Calculated properties

Task: estimate the a fit to the RPA's screening (on r2SCAN's bands) result for monoclinic AlCu2GaS2Se2 [C2].
Answer: range-separation parameter 1.26 Å⁻¹

Q: What does r²SCAN give for triclinic CuNiSe2 (10-1) [P-1]?
A: The WF is 5.45 eV.

Q: What does r²SCAN give for triclinic La5Mn5O16 (-112) [P1]?
A: The specific surface energy is 1.23 J m⁻².

Q: What does r2SCAN+rVV10 give for tetragonal CuMg24Te32Zn7 [P-42m]?
A: The net magnetization is 0.00 Bohr magnetons per atom.

Q: What does r²SCAN give for tetragonal K2Pd2Sb [P4/nmm]?
A: The theoretical density is 3.79 g cm⁻³, the E_compound − E_competing phases is 165 meV atom⁻¹, the cohesive energy per atom is 2.76 eV/atom and the density of states at the Fermi energy is 0.31 per eV per atom.

Task: estimate the HSEsol result for Sc2Ti2O7 [C2/m].
Answer: computed energy gap 5.49 eV

Q: What does r²SCAN give for trigonal Co4Fe3Ge2 (11-20) [P-3m1] (slab: large)?
A: The E_ads(O) from r2SCAN is -0.445 eV.

Task: estimate the r2SCAN0 result for triclinic Al15O48SiY16 [P-1].
Answer: net magnetization 0.00 Bohr magnetons per atom